- bulk diffusion of S in Ru: RPBE (remark: the same calculation in r2SCAN missed its lab check) Em of the substitutional S–Ru vacancy pair 1.50 eV, migration barrier of the S interstitial or interstitialcy 0.86 eV